DFT results

| formula | space group | system | functional | directionally averaged tensile surface stress [N/m] |
|---|---|---|---|---|
| Ni(O2)2F2 | Pca21 | (100) surface, ending in O over O and O | r²SCAN+rVV10 | 0.0 |
| Nb4CrSi3 | #140 | (101) face, Nb termination above Si | r²SCAN | 0.8 |